DFT results

Task: estimate the DFT-LDA result for 2H-tungsten(IV) selenide (shear strain of +4.5% between the [11$\bar{2}$0] and [0001] directions).
Answer: lowest optical phonon at the zone centre (negative if imaginary) 19.34 cm⁻¹